At the PBEsol level, randomly placed Ti atoms on Si sites in TiSi (space group Pnma) (6.2 per 100 lattice sites, or 12% of the Si sites, begun with parallel moments) (remark: relaxed without spin) shows a mean absolute local magnetic moment of 0.00 Bohr magnetons and a largest absolute magnetic moment on any atom of 0.02 Bohr magnetons.
According to PBEsol, randomly distributed substitutional Ru on Al sites in ruthenium aluminide (space group Pm-3m, no. 221) (starting from ferromagnetic order, with defects on 12% of aluminum positions, or 6.1 out of 100 sites in the crystal) has a mean absolute local magnetic moment of 0.06 Bohr magnetons and a largest absolute magnetic moment on any atom of 1.31 Bohr magnetons.
According to PBEsol, vacancies created by randomly removing Cr atoms in trichromium silicide (space group Pm-3n, no. 223) (starting from ferromagnetic order, with defects on 8% of chromium positions, or 6.2 out of 100 sites in the crystal) (remark: from only one cell) has a mean absolute local magnetic moment of 0.01 Bohr magnetons and a largest absolute magnetic moment on any atom of 0.27 Bohr magnetons.